Formula	Space group	Method	Result
Cu₄Ge₂Zr₃	P6̄2m	r2SCAN	Bader volume averaged over Zr sites 14.5 Å3; Bader volume averaged over Cu sites 14.5 Å3; Bader volume averaged over Ge sites 20.3 Å3
ordered InTe₀.₅Se₀.₅	I4₁/amd	r2SCAN+rVV10	In 5s PDOS at E_F (states/eV/In atom) 0.34; In 5p PDOS at E_F (states/eV/In atom) 0.15; Te 5s PDOS at E_F (states/eV/Te atom) 0.025; Te 5p PDOS at E_F (states/eV/Te atom) 0.34; Se 4p PDOS at E_F (states/eV/Se atom) 0.37
AtAu	C2/m	r2SCAN+rVV10	hole eff. mass (b direction) 0.21 m0; hole effective mass at 17 degrees from the direction perpendicular to the ab plane 0.47 m0; hole effective mass m_h* at 17° from [100] 0.81 m0
cubic inverse perovskite Ca₃GeO	-	r2SCAN shifted to the HSE06 gap	direct contribution to the absorption coefficient at 589 nm 26 per μm; theoretical maximum power conversion efficiency of a 0.5 μm thick solar cell from direct absorption 14.0 %
NbSeI	R3m	r2SCAN+rVV10	saturation magnetization 0.073 T
Hf₃Sc	P6₃/mmc	r2SCAN	size of the Hf NMR quadrupolar coupling C_Q 939 MHz; maximum hafnium nuclear quadrupole resonance (NQR) frequency 194 MHz
AlGa₂MgSr	I4̄m2	r2SCAN	Bader volume averaged over Sr sites 19.9 Å3; Bader volume averaged over Mg sites 7.3 Å3; Bader volume averaged over Ga sites 32.5 Å3; Bader volume averaged over Al sites 18.9 Å3
C₂₈H₂₆N₄O₆	P1̄	HSE06	calculated E_gap 3.3 eV
TaNb8	I4/mmm	r2SCAN	density of states at the Fermi energy 1.38 per eV per atom
MgMoO₆Zr	P4₂nm	r2SCAN	zz component of the Mg electric-field-gradient tensor in its principal axis system 0.31 ×10²¹ V/m²; asymmetry parameter η of the Mg EFG tensor 0.10; size of the Mg NMR quadrupolar coupling C_Q 1.49 MHz; maximum magnesium nuclear quadrupole resonance (NQR) frequency 0.446 MHz; zz component of the Zr electric-field-gradient tensor in its principal axis system 5.01 ×10²¹ V/m²; asymmetry parameter η of the Zr EFG tensor 0.36
CaIrO₆Sn	P3̄1c	r2SCAN	conduction-band effective mass 1.80 m0
AuBaRhSb₂	P4/nmm	r2SCAN+rVV10	reflectance (λ = 450 nm) 41 %; reflectance (λ = 550 nm) 40 %; reflectance (λ = 633 nm) 48 %; reflectance (λ = 650 nm) 48 %
C₁₅H₁₁ClO₄	P2₁	r2SCAN+rVV10	Bader volume averaged over C sites 9.7 Å3; Bader volume averaged over H sites 5.6 Å3; Bader volume averaged over O sites 16.4 Å3; Bader volume averaged over Cl sites 31.1 Å3
ordered LaTe₀.₇₅S₀.₂₅	Cmmm	r2SCAN+rVV10	reflectance (λ = 450 nm) 19 %; reflectance (λ = 550 nm) 17 %; reflectance (λ = 633 nm) 22 %; reflectance (λ = 650 nm) 27 %
CuIrY₂	Fm3̄m	r2SCAN	reflectance (λ = 450 nm) 40 %; reflectance (λ = 550 nm) 36 %; reflectance (λ = 633 nm) 46 %; reflectance (λ = 650 nm) 47 %
AuNiSe₂	R3̄m	r2SCAN	resistivity–mean free path product along the worst axis 128 ×10⁻¹⁶ Ω m²